Simulation summary

## Sc₃PtAu₂ (space group P4/mmm)
HSE06 results
shear modulus (VRH average): 55.28 GPa
aggregate Young's modulus Y (VRH): 144.2 GPa
elastic tensor component C11: 199.2 GPa
elastic tensor component C12: 85.88 GPa
elastic tensor component C13: 87.27 GPa
elastic tensor component C33: 187.1 GPa

## MgIn₂N (space group P6₃/mmc)
SevenNet-0 (machine-learned potential) results
shear modulus (VRH average): 7.54 GPa
aggregate Young's modulus Y (VRH): 21.01 GPa
elastic tensor component C11: 52.31 GPa
elastic tensor component C12: 27.80 GPa
elastic tensor component C13: 26.53 GPa
elastic tensor component C33: 36.59 GPa

## ζ-Ti₄N₃
GFN1-xTB (tight binding) results
shear modulus (VRH average): 95.78 GPa
aggregate Young's modulus Y (VRH): 250.7 GPa
elastic tensor component C11: 351.9 GPa
elastic tensor component C12: 153.3 GPa
elastic tensor component C13: 150.4 GPa
elastic tensor component C33: 352.0 GPa

## HfNiGa2 (space group Cmcm)
SevenNet-0 (machine-learned potential) results
shear modulus (VRH average): 31.30 GPa
aggregate Young's modulus Y (VRH): 87.19 GPa
Poisson's ratio νH in the Hill approximation: 0.393
polycrystalline longitudinal sound velocity: 4.171 km s⁻¹
S-wave velocity of the polycrystalline material: 1.753 km s⁻¹
elastic Debye temperature θD: 237.5 K